First-principles data

## CdZn3Se2Te2 (R3m), +2.25% uniaxial strain along [11-20], other dimensions held
HSE06 results
calculated minimum direct band gap: 0.844 eV
strain energy Es: 3.415 meV atom⁻¹
axial stress under uniaxial loading (tensile positive): 1.732 GPa

## AlSi₃C₃N (No. 6), keeping the GaSi₃C₃N lattice
LDA results
calculated minimum direct band gap: 3.164 eV

## PbGe₂Si₂ (No. 44)
HISS results
remark: doubtful
calculated minimum direct band gap: 0.465 eV

## CsInF₂Cl₂ (No. 123)
RS-DDH results
calculated minimum direct band gap: 6.717 eV
50th-percentile optical transition energy: 13.99 eV

## Ba₂Lu₂O₅ (No. 123), pressure: 4 GPa
DSH+SOC results
calculated minimum direct band gap: 4.747 eV

## CsNa₂RhCl₆ (No. 148), pressure: 8 GPa
HSE06 results
calculated minimum direct band gap: 3.750 eV

## 3R-MoS2 (R3m), -1% uniaxial strain along [1-100]
HSE06+D3 results
calculated minimum direct band gap: 2.338 eV
strain energy Es: 1.380 meV atom⁻¹
axial stress under uniaxial loading (tensile positive): -2.350 GPa

## In3GaAlP5 (R3m)
PBE0+SOC results
calculated minimum direct band gap: 2.184 eV

## CsKBe₂Br₆ (No. 8), -1.5% biaxial strain parallel to (100)
r2SCAN results
calculated minimum direct band gap: 5.235 eV

## RbBa₂TaO₅ (No. 71)
HLE16 results
calculated minimum direct band gap: 3.467 eV

## LuGeNO₂ (No. 74)
HSE06 results
calculated minimum direct band gap: 2.896 eV

## Cd₄S₃Te (No. 8)
r2SCAN results
calculated minimum direct band gap: 0.847 eV

## Rb₂PbCd₂Se₄ (No. 12), ε_[010] = +3%, uniaxial
rVV10 results
calculated minimum direct band gap: 1.562 eV

## Mg2Zn3S4Te (R3m), +0.75% biaxial strain in the (0001) plane
r²SCAN+rVV10+SOC results
calculated minimum direct band gap: 0.426 eV

## Ba₃Hf₂TiO₉ (No. 164)
HISS results
calculated minimum direct band gap: 5.182 eV

## Cd₂SSe (No. 141), -0.75% biaxial strain parallel to (001)
HISS results
calculated minimum direct band gap: 1.970 eV
strain energy Es: 1.075 meV atom⁻¹
⟨σ∥⟩ (tension positive): -1.089 GPa